DFT results

With r2SCAN on r2SCAN+rVV10 geometries, we obtain for the reaction Si-Si + H2S → Si-SH + H-Si of one molecule with one Si-Si bond in hydrogenated amorphous Si network (H$_{12}$Si$_{108}$) in which 10% of the atoms are H (representative 2.29 Å Si–Si bond, attacked Si with 1 H + 3 Si neighbours, leaving Si with 4 Si at 103°, 113°, 123° to the bond) (remark: not checked against measurements; a learned potential made the glass; some cells of the glass have a lower form) a relative energy ΔE of the reactant complex (free gas + empty glass = 0) of 0.62 eV.
With LAK on r2SCAN geometries, we obtain for Ta-substituted R3m InGaZnO$_4$ (Ga-site fraction 4%, dopant density 4.9×10²⁰ cm⁻³) (periodically doped crystal, Ga and Zn segregated by layer, neutral dopants, cell held at the pristine r2SCAN size and shape, no spin-orbit interaction) (remark: not checked against measurements) a free-electron count per dopant of 2.